DFT results

PBE0-D3(BJ)/SMD//B3LYP-D4 run on aqueous cleavage of the Ga-O bond of Ga(OH)2(H2O)-OZn(OH)(H2O)2 (a cluster model of an oxide of In, Ga, Zn or Sn, such as IGZO or ITO) by water, 3 further explicit waters, in pure water, hydrolysis (remark: this method missed its lab check; the metal has fewer neighbors than in many solids, so may react far more easily than its film; the metal may hold too few waters; ωB97M-V's barriers on metals are below measured ones; forms with a further bridge, which can be much lower, were left out) finished: ΔG‡ at 25 °C (maximum rise in G from the reactants or any prior minimum) = 48.8 kJ/mol, log10 k (Eyring, per bond, k in s⁻¹, 25 °C, pure water) = 4.2
LC-ωPBE-D3(BJ)/SMD//B3LYP-D4 run on Si(SiH3)3-SiH3 silicon model cluster with its Si-Si bond oxidized by H2O2 + F⁻ in aqueous solution, 3 further explicit waters, etchant at 1 mol/L, its parts already together, an alternative to the lowest path found, multistep oxidation (remark: this method missed its lab check) finished: ΔG‡ at 25 °C (maximum rise in G from the reactants or any prior minimum) = 123.7 kJ/mol
LC-ωPBE-D3(BJ)/SMD//B3LYP-D4 run on acidic Ge–N hydrolysis of GeF3-NH2 (oxidized Ge nitride surface cluster) with H3O⁺(aq), 3 further explicit waters, etchant at 1 mol/L, associative path (remark: this method missed its lab check) finished: ΔG‡ at 25 °C (maximum rise in G from the reactants or any prior minimum) = 104.5 kJ/mol, log₁₀(k_TST/s⁻¹) per bond (25 °C, [etchant] = 1 M) = -5.5
ωB97M-V/SMD//B3LYP-D4 run on the aqueous cleavage of the Si-N bond of Si(CH2SiH3)(OH)2-NHSiH3 (a cluster model of SiCN) by H2PO4⁻, 3 further explicit waters, etchant at 1 mol/L, associative path (remark: this method missed its lab check; ωB97M-V's Si-N barriers are far below those from measured etch rates) finished: ΔG‡ at 25 °C (maximum rise in G from the reactants or any prior minimum) = 63.4 kJ/mol, log₁₀(k_TST/s⁻¹) per bond (25 °C, [etchant] = 1 M) = 1.7, common logarithm of the per-bond second-order rate constant k2 in L mol⁻¹ s⁻¹ (Eyring theory, 25 °C, infinite dilution) = 1.7
PBE0-D3(BJ)/SMD//B3LYP-D4 run on cleavage of Si(SiH3)F2-H at the Si-H bond by OH⁻ in the presence of N(CH3)4⁺ in aqueous solution, as a model of silicon, 3 further explicit waters, etchant at 1 mol/L, its parts already together, an alternative to the lowest path found, associative path (remark: this method missed its lab check; rough, as a constrained structure stands in for a saddle) finished: ΔG‡ at 25 °C (maximum rise in G from the reactants or any prior minimum) = 60.6 kJ/mol
ωB97M-V/SMD//B3LYP-D4 run on the aqueous cleavage of the Si-O bond of Si(OSiH3)(CH3)2-OSiH3 (a cluster model of a low-k organosilicate) by OH⁻ with N(CH3)4⁺, 3 further explicit waters, etchant at 1 mol/L, its parts already together, associative path (remark: this method missed its lab check) finished: ΔG‡ at 25 °C (maximum rise in G from the reactants or any prior minimum) = 57.3 kJ/mol, log10 of the Eyring rate constant per bond (s⁻¹) at 25 °C and 1 M preassociated etchant = 2.7
r2SCAN-D4/SMD//B3LYP-D4 run on Si-Si back-bond oxidation of corner Si(OH)-Si on an H-saturated Si10 cluster mimicking a (111) silicon face, by H2O2 and HF in water, 3 further explicit waters, etchant at 1 mol/L, its parts already together, multistep oxidation (remark: this method missed its lab check) finished: ΔG‡ at 25 °C (maximum rise in G from the reactants or any prior minimum) = 82.2 kJ/mol, log10 of the Eyring rate constant per bond (s⁻¹) at 25 °C and 1 M preassociated etchant = -1.6
PBE0-D3(BJ)/SMD//B3LYP-D4 run on aqueous cleavage of the Si-O bond of SiF3-OSi(CH3)3 (a cluster model of a silylated oxide or low-k film) by water, 3 further explicit waters, in pure water, associative path (remark: this method missed its lab check) finished: ΔG‡ at 25 °C (maximum rise in G from the reactants or any prior minimum) = 45.0 kJ/mol, log10 k (Eyring, per bond, k in s⁻¹, 25 °C, pure water) = 4.9